Computed values

Heusler MnCo₂Si (#225) was studied in LAK, where its density of states within about 0.2 eV of the Fermi level equals 0.263 states/eV per atom, its mean Fermi velocity equals 6.145 10⁵ m/s, its spin polarisation near the Fermi level equals 91.59 % and its largest spin moment on one atom equals 3.203 μB. In experiments on it, the ordered moment is 3.6 μB (L21, for Mn).
Within PBE+D3(BJ), rock-salt lutetium monosulfide is found to have a density of states within about 0.2 eV of the Fermi level of 0.411 states/eV per atom and a mean Fermi velocity of 9.378 10⁵ m/s.
Within revTPSS, Na6ZnTl2 (C2/m) is found to have a density of states within about 0.2 eV of the Fermi level of 0.406 states/eV per atom.
LiAuSb (P4/nmm) (-3% biaxial strain in the (100) plane) was studied in DFT-LDA, where its density of states within about 0.2 eV of the Fermi level equals 0.487 states/eV per atom.
Within DFT (PBE), TaNbAsP (Imm2) (+3% biaxial strain in the (010) plane, other dimensions held) (remark: doubtful) is found to have a density of states within about 0.2 eV of the Fermi level of 0.169 states/eV per atom.
Within DFT-LDA, HfZrCrN3 (I4mm) is found to have a density of states within about 0.2 eV of the Fermi level of 0.350 states/eV per atom, a spin polarisation near the Fermi level of 4.28 % and a largest spin moment on one atom of 2.534 μB.
MnFePdNi5 (Amm2) (-3% biaxial strain in the (001) plane) was studied in DFT (PBE), where its density of states within about 0.2 eV of the Fermi level equals 0.720 states/eV per atom, its spin polarisation near the Fermi level equals -42.94 %, its largest spin moment on one atom equals 3.401 μB, its energy relative to the unstrained cell equals 18.32 meV/atom and its mean in-plane stress, positive in tension equals -8.734 GPa.
anti-NiAs-type niobium nitride was studied in DFT (PBEsol), where its density of states within about 0.2 eV of the Fermi level equals 0.208 states/eV per atom and its mean Fermi velocity equals 4.528 10⁵ m/s.
IrCo2NiAl4 (Pmmm) (-1.5% biaxial strain in the (001) plane) was studied in DFT (PBEsol), where its density of states within about 0.2 eV of the Fermi level equals 0.474 states/eV per atom, its spin polarisation near the Fermi level equals 6.53 %, its largest spin moment on one atom equals 0.159 μB, its energy relative to the unstrained cell equals 3.413 meV/atom and its mean in-plane stress, positive in tension equals -2.530 GPa.
Within DFT (PBEsol), AgCo (#156) is found to have a density of states within about 0.2 eV of the Fermi level of 0.586 states/eV per atom, a mean Fermi velocity of 4.673 10⁵ m/s, a spin polarisation near the Fermi level of -48.32 % and a largest spin moment on one atom of 1.694 μB.
Within r2SCAN meta-GGA, TaNb₂C₃ (#71) (+1% isotropic strain within the (001) plane) is found to have a density of states within about 0.2 eV of the Fermi level of 0.328 states/eV per atom, an energy relative to the unstrained cell of 4.516 meV/atom and a mean in-plane stress, positive in tension of 6.388 GPa.
Within r2SCAN meta-GGA, L12 AuAg3 (Pm-3m) is found to have a density of states within about 0.2 eV of the Fermi level of 0.257 states/eV per atom, a shear modulus (Hill average) of 30.23 GPa, a Young's modulus (Hill average) of 83.39 GPa, an elastic constant C11 of 138.2 GPa, an elastic constant C12 of 104.0 GPa and an elastic constant C44 of 44.28 GPa.
A sheet of NbSe₂ (niobium diselenide) was studied in GFN1-xTB (tight binding), where its density of states within about 0.2 eV of the Fermi level equals 1.599 states/eV per atom.
Within PBE+D2, NbMoS₄ (#187) (uniaxially strained by +0.75% along [11-20]) is found to have a density of states within about 0.2 eV of the Fermi level of 0.432 states/eV per atom.
Pd₅CdAs (#123) (uniaxially strained by -0.75% along [001]) was studied in DFT (PBE), where its density of states within about 0.2 eV of the Fermi level equals 0.362 states/eV per atom, its energy relative to the unstrained cell equals 0.268 meV/atom and its uniaxial stress, positive in tension equals -0.860 GPa.
Within r2SCAN meta-GGA, MnFeNi (#156) is found to have a density of states within about 0.2 eV of the Fermi level of 1.191 states/eV per atom and a mean Fermi velocity of 2.919 10⁵ m/s.